DFT results

β-AlGaO$_{3}$ [C2/m], substitutional zinc impurity at the aluminum site (ZnAl), Zn doping level: 25% by PBE+D3(BJ) → net spin magnetisation per cell 1 Bohr magnetons, max. atomic spin moment m$_{s}$ 0.129 Bohr magnetons
ordered ZnSe$_{0.25}$Te$_{0.75}$ [R3m], substitutional bismuth impurity at the tellurium site (BiTe) (site 3 of 3), site fraction 1/12 by LAK (remark: doubtful: the moment doesn't fit the electron count, so bands are partly filled on this k-mesh) → net spin magnetisation per cell 0.778 Bohr magnetons, max. atomic spin moment m$_{s}$ 0.346 Bohr magnetons
beta-HGaO2 [Pmn21], Mg substituting for Ga, 1 in 8 by r²SCAN → net spin magnetisation per cell 1 Bohr magnetons, max. atomic spin moment m$_{s}$ 0.232 Bohr magnetons
ordered Ge$_{2.5}$Si$_{0.5}$N$_{4}$ [I$\bar{4}$], neutral missing nitrogen atom (VN) (next to 2 Ge and 1 Si), supercell of 28 atoms by PBE → net spin magnetisation per cell 0.998 Bohr magnetons, max. atomic spin moment m$_{s}$ 0.390 Bohr magnetons